Computed values

With DFT-HSE06, we obtain for a Si atom (bonded to 4 Si at 2.36 to 2.53 Å; 4.2 Å from the defect's centre; 7.1 Å into the Si from the interface) at interstitial H (charge -1; 8.5 Å into the Si from the interface) in a stack of Si(111) with an overlayer of SiO<sub>2</sub> (remark: one small model of the interface) an intrinsic-atomic-orbital (IAO) charge of Si (ground state) of -0.12 e.
Calculations on a Si atom (bonded to 3 O at 1.58 to 1.59 Å and 1 F at 1.69 Å; bonded to the added F; 2.6 Å into the amorphous SiO2 from the interface at the Si face (0001) of 4H-SiC) at an O vacancy with added F (charge +1; 0.9 Å into the amorphous SiO2 from the interface at the Si face (0001) of 4H-SiC) in a stack of 4H-SiC with SiO<sub>2</sub> films on its polar faces with DFT-HSE06 (remark: one small model of the interface) yield an intrinsic-atomic-orbital (IAO) charge of Si (ground state) of 1.88 e.